Calculated properties

amorphous HfO₂ surface with an OH density of 6.7 nm⁻², reaction O-H* + HfCl4 → O-HfCl3* + HCl at a full inhibitor layer of phenylphosphonic acid (bound by PhPO3H2 + OH* → PC6H5O3* + H* + H2O; 3.3 per nm²), 1.19 nm² supercell | rev-vdW-DF2//r2SCAN+rVV10 (remark: not checked against measurements; one patch of a glass that a learned potential made) | E(adsorbed products) − E(separated reactants) -0.33 eV | reaction energy between isolated reactants and isolated products -0.58 eV
bare TiN(100), reaction MoO2Cl2 → MoO2Cl* + Cl* at a full inhibitor layer of 1,2-ethanedithiol (bound by ethanedithiol → C2H5S2* + ½ H2; 3.4 per nm²), 1.78 nm² cell | rev-vdW-DF2//r2SCAN+rVV10 (remark: not checked against measurements; from a constrained structure, not a true saddle; the inhibitors move aside, over an unknown barrier; the reference layer relaxed to a lower form) | energy of the transition state with respect to the separated reactants -0.83 eV | surface reaction barrier starting from the adsorbed state 0.87 eV | ΔE‡ shift of the TS level by the inhibitor (inhibited − uninhibited, best site on each) 2.42 eV
Cu2O(100) with 5.6 bridging OH per nm² (a model of copper's native oxide), carrying the product of O-H* + Ru(dmpd)2 → O-Ru(dmpd)* + Hdmpd, reaction Ru(dmpd)* + H2 → RuH* + Hdmpd, 1.43 nm² supercell | optB88-vdW//r2SCAN+rVV10 (remark: not checked against measurements; the precursor's own reaction is doubtful; the reference surface relaxed to a lower form) | E(adsorbed products) − E(separated reactants) -0.13 eV | reaction energy between isolated reactants and isolated products 2.50 eV | ΔEr for non-interacting reactants going to non-interacting products, with the surface annealed 1.90 eV | energy of desorption of the volatile product 2.63 eV
amorphous TiO2 with 4.1 OH per nm², carrying the product of O-H* + RuCpEt(CO)2 → O-Ru(C5H5)(CO)2* + C2H6, reaction Ru(C5H5)(CO)2* + H2 → RuH(CO)2* + CpH, 1.46 nm² cell, gas at 10 Pa | transition-state theory on r2SCAN+rVV10 (remark: not checked against measurements; one patch of a glass that a learned potential made; with estimated vibrations) | common logarithm of the net per-site reaction rate in s⁻¹ at 150 °C, competition from other reactions ignored -22.6 | common logarithm of the net per-site reaction rate in s⁻¹ at 250 °C, competition from other reactions ignored -17.7 | common logarithm of the net per-site reaction rate in s⁻¹ at 350 °C, competition from other reactions ignored -14.3 | common logarithm of the net per-site reaction rate in s⁻¹ at 450 °C, competition from other reactions ignored -11.8
amorphous SiO₂ surface with an OH density of 4.1 nm⁻², tricarbonyl(trimethylenemethane)ruthenium adsorbed on a full inhibitor layer of benzoic acid (bound by PhCOOH + OH* → C7H5O2* + H2O; 3.4 per nm²), less one molecule per cell,, at a gas pressure of 10 Pa, in a 1.45 nm² simulation cell | transition-state theory on r2SCAN+rVV10 (remark: not checked against measurements; one patch of a glass that a learned potential made; the slab has a lower form; with estimated vibrations) | log10 θeq of the intact molecule at 250 °C, neglecting reactions -6.6
clean Cu(111), reaction Hf(NMe2)4 → C8H23HfN4* + H* (by C-H scission; Hf(NMe2)4 = tetrakis(dimethylamido)hafnium) at a full inhibitor layer of butanoic acid (bound by nPrCOOH → C4H7O2* + ½ H2; 6.1 per nm²), less one molecule per cell,, 1.48 nm² supercell | r2SCAN+rVV10 (remark: not checked against measurements; an unconfirmed saddle; the inhibitors move aside, over an unknown barrier) | energy of the transition state with respect to the separated reactants 1.65 eV | surface reaction barrier starting from the adsorbed state 2.27 eV
Si0.5Ge0.5(100), with OH on each dimer's Si and H on its Ge, on alternate sides of the row, reaction Ge-H* + MoCl5 → Ge-MoCl4* + HCl, 1.22 nm² cell, gas at 10 Pa | transition-state theory on HSE06-D3(BJ)//r2SCAN+rVV10 (remark: r2SCAN+rVV10 missed its lab check on sticking probabilities; a higher saddle may lie on the way; an unconfirmed saddle; its electronic state is in doubt; one random arrangement of the alloy; with estimated vibrations) | common logarithm of the net per-site reaction rate in s⁻¹ at 150 °C, competition from other reactions ignored 4.0 | common logarithm of the net per-site reaction rate in s⁻¹ at 250 °C, competition from other reactions ignored 4.1 | common logarithm of the net per-site reaction rate in s⁻¹ at 350 °C, competition from other reactions ignored 4.1 | common logarithm of the net per-site reaction rate in s⁻¹ at 450 °C, competition from other reactions ignored 4.1
native oxide of molybdenum, modeled as amorphous MoO₃ with 4.1 OH per nm², MoO2Cl2 adsorbed on a full inhibitor layer of acetic acid (bound by AcOH + OH* → C2H3O2* + H2O; 4.1 per nm²), 1.46 nm² supercell | r2SCAN+rVV10 (remark: a structure isn't fully relaxed; one patch of a glass that a learned potential made; the reference layer relaxed to a lower form) | shortest adsorbate–surface Mo–O distance (Mo of the adsorbate, O of the surface) 2.31 Å | Mo height of the precursor above the pristine layer's top heavy atom 0.3 Å | net Bader charge of the adsorbed molecule -0.04 e
clean W(110), reaction MoOF4 → MoOF4* (between the inhibitors) at a full inhibitor layer of butanethiol (bound by BuSH → C4H9S* + ½ H2; 6.1 per nm²), less one molecule per cell,, 1.48 nm² supercell | r2SCAN+rVV10 (remark: not checked against measurements; the reference layer relaxed to a lower form; the top may be a constrained point on the way into the layer) | energy of the transition state with respect to the separated reactants -1.58 eV
(0001)-oriented 4H-SiC whose topmost Si atoms each carry one OH, reaction O-H* + Mo(PhEt)2 → O-Mo(PhEt)(PhEt·H)* (Mo(PhEt)2 = bis(ethylbenzene)molybdenum), 0.98 nm² supercell | r2SCAN+rVV10 (remark: on the hexagonally stacked one of this polytype's two terraces; the path runs on past a lower product) | r(H–C) for the bond formed, product structure 1.17 Å | Mo-O distance in the product between the atoms that were meant to bond 2.58 Å
clean W(110) vs. a-Si₃N₄ bearing 4.3 NH₂/nm² and 4.3 NH/nm², initial uptake of tris(acetylacetonato)ruthenium with no inhibitor, precursor pressure at the surface 10 Pa | transition-state theory on rev-vdW-DF2//r2SCAN+rVV10 (no better than guessing on published processes) (remark: this method missed its lab check on sticking probabilities; first steps on ideal surfaces, not a film's selectivity; one patch of a glass that a learned potential made; the slab has a lower form; this approach missed its lab check on selectivity; uptake on W(110) may be too high) | log10 of the uptake selectivity for W(110) over Si₃N₄ (ratio of rates) at 150 °C 16.0 | log10 of the uptake selectivity for W(110) over Si₃N₄ (ratio of rates) at 250 °C 14.4 | log10 of the uptake selectivity for W(110) over Si₃N₄ (ratio of rates) at 350 °C 13.3
clean Ru(0001), reaction RuO4 → RuO3* + O* at a full inhibitor layer of butanethiol (bound by BuSH → C4H9S* + ½ H2; 5.7 per nm²), at a gas pressure of 10 Pa, in a 1.57 nm² simulation cell | transition-state theory on rev-vdW-DF2//r2SCAN+rVV10 (remark: not checked against measurements; each molecule is taken to wait as the bound ion; from a constrained structure, not a true saddle; the inhibitors move aside, over an unknown barrier; the rate leaves out the wait in a deeper state, so may be far too fast; the top may be a constrained point on the way into the layer; with estimated vibrations) | log10 of the rate constant of the reverse reaction in s⁻¹ at 250 °C -18.3 | log10 of the reaction probability per impingement at T = 250 °C -9.8
disordered RuO₂ on Ru(0001) with an OH density of 3.8 nm⁻² (ruthenium native-oxide model), reaction Ru(acac)3 → C15H20O6Ru* + H* (by C-H scission; Ru(acac)3 = tris(acetylacetonato)ruthenium), 1.57 nm² supercell | optB88-vdW//r2SCAN+rVV10 (remark: r2SCAN+rVV10 missed its lab check on barriers; its electronic state is in doubt; one patch of a glass that a learned potential made) | surface reaction barrier starting from the adsorbed state 1.25 eV | energy of the transition state with respect to the separated reactants -0.54 eV
amorphous Al₂O₃ surface with an OH density of 7.2 nm⁻², reaction O-H* + RuO4 → O-RuO3(OH)*, 1.11 nm² supercell | optB88-vdW//r2SCAN+rVV10 (remark: r2SCAN+rVV10 missed its lab check on barriers; includes a surface proton's move; one patch of a glass that a learned potential made; the slab has a lower form) | surface reaction barrier starting from the adsorbed state 1.47 eV
clean Co(0001), reaction [C4H10O3P]* + Ru(tmm)(CO)3 → [C4H10O3P]Ru(tmm)(CO)2* + CO (Ru(tmm)(CO)3 = tricarbonyl(trimethylenemethane)ruthenium) at a full inhibitor layer of butylphosphonic acid (bound by BuPO3H2 → PC4H10O3* + ½ H2; 5.4 per nm²), less one molecule per cell,, at a gas pressure of 10 Pa, in a 1.47 nm² simulation cell | transition-state theory on r2SCAN+rVV10 (remark: not checked against measurements; a spectator ligand has slipped on or left its metal; an unconfirmed saddle; other bonds change too; the top may be a constrained point on the way into the layer; with estimated vibrations) | common logarithm of the net per-site reaction rate in s⁻¹ at 150 °C, competition from other reactions ignored -32.9 | common logarithm of the net per-site reaction rate in s⁻¹ at 250 °C, competition from other reactions ignored -26.9 | common logarithm of the net per-site reaction rate in s⁻¹ at 350 °C, competition from other reactions ignored -22.8
non-crystalline Si₃N₄ with areal densities of 4.3 F and 4.3 NH per square nanometre, reaction N-H* + Hf(NEtMe)4 → N-Hf(NEtMe)3* + HNEtMe (Hf(NEtMe)4 = tetrakis(ethylmethylamido)hafnium), at a gas pressure of 10 Pa, in a 1.16 nm² simulation cell | transition-state theory on rev-vdW-DF2//r2SCAN+rVV10 (remark: this method missed its lab check on sticking probabilities; crowded by its periodic images; its edge-sharing tetrahedra may be unusually reactive; one patch of a glass that a learned potential made; the slab has a lower form; with estimated vibrations) | common logarithm of the net per-site reaction rate in s⁻¹ at 150 °C, competition from other reactions ignored 1.6 | common logarithm of the net per-site reaction rate in s⁻¹ at 250 °C, competition from other reactions ignored 0.5 | common logarithm of the net per-site reaction rate in s⁻¹ at 350 °C, competition from other reactions ignored -0.3 | common logarithm of the net per-site reaction rate in s⁻¹ at 450 °C, competition from other reactions ignored -0.8